Computed values

1. nickel silicide NiSi2 (space group #225), bound N–vacancy pair, with the vacancy on the Ni site,, nearest neighbors of N: 3 Si: DFT-r2SCAN (remark: not checked against measurements) binding energy of interstitial N to the vacancy (positive if they attract, without zero-point energy) 1.21 eV, binding energy of interstitial N to the vacancy (positive if they attract, with zero-point energy) 1.22 eV
2. molybdenum silicide Mo3Si (space group #223), bound N–vacancy pair, with the vacancy on the Mo site,, N coordination: 1 Si + 3 Mo: DFT-r2SCAN (remark: not checked against measurements) binding energy of interstitial N to the vacancy (positive if they attract, without zero-point energy) 1.76 eV, binding energy of interstitial N to the vacancy (positive if they attract, with zero-point energy) 1.79 eV